1. MnFe₂Cd (P4/mmm): HISS DOS near EF (about ±0.2 eV) 0.423 states/eV per atom, spin polarization around the Fermi energy -44.11 %, max. atomic spin moment ms 4.280 μB